Calculated properties

formula, space group, case, method, remark, result, experiment
L12 FeNi3, #221, -, rSCAN, -, density of states within about 0.4 eV of the Fermi level 0.600 states/eV per atom; spin polarisation near the Fermi level -57.04 %; largest spin moment on one atom 3.139 μB, "ordered moment 3 μB (for Fe, ordered alloy, approximate value, neutron scattering)"
Fe4AlGeO8, F-43m, -, GGA-PBEsol, doubtful, density of states within about 0.4 eV of the Fermi level 0.429 states/eV per atom; spin polarisation near the Fermi level -93.64 %, -
Fe2CoNi, #123, -, revPBE, -, density of states within about 0.4 eV of the Fermi level 1.017 states/eV per atom; spin polarisation near the Fermi level -70.91 %; largest spin moment on one atom 2.781 μB, -
CoPt2NiSi4, #6, "Au-for-Ni substitution, sublattice concentration 1/4", LDA, -, density of states within about 0.4 eV of the Fermi level 0.312 states/eV per atom, -
Cd4Mg2S3Se3, #164, "neutral Mg monovacancy, 36 atoms/cell", GGA-PBE, -, density of states within about 0.4 eV of the Fermi level 0.285 states/eV per atom, -
Ni2In3, #164, -, LDA, -, density of states within about 0.4 eV of the Fermi level 0.359 states/eV per atom, -
Si4GeC3, P-43m, "N substituting for Ge, 12.5% N", GGA-PBE, -, density of states within about 0.4 eV of the Fermi level 0.055 states/eV per atom, -
Si7C, #215, "neutral C self-interstitial, 32 atoms/cell", GGA-PBE, -, density of states within about 0.4 eV of the Fermi level 0.120 states/eV per atom, -
Pt3PdSi4, #6, "Zn-for-Pt substitution (site 2 of 3), sublattice concentration 1/12", vdW-DF, -, density of states within about 0.4 eV of the Fermi level 0.271 states/eV per atom, -
HfZrN2, #12, "C-for-N substitution (next to 2 Hf and 4 Zr), 25% C substitution", WC, -, density of states within about 0.4 eV of the Fermi level 0.282 states/eV per atom, -
HfZr2TiSe8, #10, -, rev-vdW-DF2, -, density of states within about 0.4 eV of the Fermi level 0.230 states/eV per atom, -
C11b niobium disilicide, -, "neutral Si antisite on the Nb site, 27 atoms/cell", PW91, -, density of states within about 0.4 eV of the Fermi level 0.359 states/eV per atom, -
TaNbN, #1, -, RPBE, -, density of states within about 0.4 eV of the Fermi level 0.391 states/eV per atom, -
Ge3Si2C, Cm, -, GGA-PBEsol, -, density of states within about 0.4 eV of the Fermi level 0.117 states/eV per atom, -
Sc4COCl4, -, "neutral Sc monovacancy (next to 1 C, 3 Cl and 2 O) in a sheet, 20 atoms/cell", PW91, -, density of states within about 0.4 eV of the Fermi level 0.198 states/eV per atom, -
Heusler TiRu2Al, -, "vanadium-for-Ti substitution, sublattice concentration 1/8", r²SCAN, doubtful, density of states within about 0.4 eV of the Fermi level 0.655 states/eV per atom, -
SrAg4Sb2, #166, -, WC, -, density of states within about 0.4 eV of the Fermi level 0.172 states/eV per atom, -
BaRuNiAs2, #119, "neutral Ru monovacancy, 25 atoms/cell", rev-vdW-DF2, -, density of states within about 0.4 eV of the Fermi level 0.710 states/eV per atom, -
Ba2SbVO6, #6, -, r²SCAN, -, density of states within about 0.4 eV of the Fermi level 0.121 states/eV per atom; spin polarisation near the Fermi level 63.82 %; largest spin moment on one atom 0.448 μB, -
Mo3ReTe8, #25, -, SCAN, -, density of states within about 0.4 eV of the Fermi level 0.210 states/eV per atom, -
γ-Nb4N3, #139, -, GGA-PBEsol, -, density of states within about 0.4 eV of the Fermi level 0.393 states/eV per atom, -
WSn3S8, #166, "In-for-Sn substitution, 8.33% In substitution", GGA-PBE, -, density of states within about 0.4 eV of the Fermi level 0.345 states/eV per atom, -
Zr3PtS4Te4, #6, "neutral Zr monovacancy (site 2 of 3), 24 atoms/cell", r²SCAN+rVV10, -, density of states within about 0.4 eV of the Fermi level 0.260 states/eV per atom, -
HfPt2Se3S2Te, Cm, -, PBE+D3(BJ), doubtful, density of states within about 0.4 eV of the Fermi level 0.213 states/eV per atom, -
W2MoGeSi5, #8, "neutral Si monovacancy (next to 3 Ge, 1 Mo, 2 Si and 4 W), 27 atoms/cell", GGA-PBEsol, -, density of states within about 0.4 eV of the Fermi level 0.369 states/eV per atom, -
HfZr2TiN4, #25, "Bi-for-Zr substitution (site 2 of 2), 12.5% Bi substitution", rSCAN, -, density of states within about 0.4 eV of the Fermi level 0.339 states/eV per atom, -
ruthenium monosilicide, #187, -, LAK, -, density of states within about 0.4 eV of the Fermi level 0.535 states/eV per atom, -
delta-molybdenum mononitride, #186, -, GGA-PBEsol, -, density of states within about 0.4 eV of the Fermi level 0.407 states/eV per atom, -
niobium indium carbide MAX phase, -, "Cd-for-In substitution, 12.5% Cd substitution", optB88-vdW, -, density of states within about 0.4 eV of the Fermi level 0.441 states/eV per atom, -
MnIrB2P2, #1, "S-for-B substitution (6-fold site), sublattice concentration 1/12", GGA-PBEsol, -, density of states within about 0.4 eV of the Fermi level 0.377 states/eV per atom; spin polarisation near the Fermi level -9.63 %; net spin moment of the cell 6.133 μB; largest spin moment on one atom 2.075 μB, -
Hf4ZrN5, #71, -, PW91, -, density of states within about 0.4 eV of the Fermi level 0.300 states/eV per atom, -
MoNbS2Se2, #156, -, PBE+D3(BJ), -, density of states within about 0.4 eV of the Fermi level 0.386 states/eV per atom, -